Calculated properties

When the Cr_Zn defect in ilmenite-type ZnGeO3 (R-3, no. 148) (1 in 8) is calculated with r2SCAN, the substitution energy E_sub is 0.34 eV. We ran r2SCAN on Sn6S5 (C2/m) and found that its formation energy from the elements is -0.28 eV per atom. When the (100) Zr3SiN surface (Cmcm, no. 63) (5.1 Å film) is calculated with HSE06, the electron work function is 3.27 eV. We ran PBEsol on the (010) TaRu6Ga5 surface (Cmmm, no. 65) (12.8 Å film) and found that its DOS within ~0.2 eV of EF is 0.872 states/eV per atom. We ran HSE06 on a (110) film of SrCaSn (about 11 Å thick, with Mg for the outermost Ca) and found that its ionization potential (IP) is 3.60 eV. We ran r2SCAN on the N_O defect (next to 2 Hf and 1 Sn) in HfSnO4 (Pmn21, no. 31) (12.5% N) and found that its a-axis length is 3.231 angstrom, its unit-cell parameter b is 9.629 angstrom, its length of lattice vector c is 4.812 angstrom, its mean dopant-site bond length (CN = 3) is 2.151 angstrom and its lattice volume change on a per-atom basis is 1.582 %. When the (001) surface of LaRh4Sn6 (I-42m) (9.6 Å film) is calculated with r2SCAN, the E_surf is 1.04 J m-2. We ran PBEsol on a thin film exposing the (100) face of Rh4NiZn (about 13 Å thick (on the ordered crystal's own axes), with Fe for the outermost Ni) and found that its average nearest-neighbor distance ⟨dNN⟩ is 2.591 angstrom, its separation of the outermost nuclei along the surface normal is 11.19 angstrom and its shortest interatomic distance between a substituted site and the remainder of the film is 2.588 angstrom. When MgZn3Se3Te (P3m1, no. 156) is calculated with HSE06, the computed direct band gap is 1.515 eV. We ran r2SCAN on the (110) surface of AuAg4 (I4/mmm) (6.1 Å film) and found that its electron work function is 4.39 eV. When the (11-20) surface of NiPt (P3m1) (8.0 Å film) is calculated with MEAM (force field), the E_surf is 2.02 J m-2. We ran MACE-MPA-0 (machine-learned potential) on NaSc7C6 (P1) (middle pair) and found that its pair association energy (negative favors association) is 0.033 eV.